MACE-MPA-0 (machine-learned potential) gives In₂GaAuO₆ [P1̄] an atomic volume of 12.1 Å3/atom.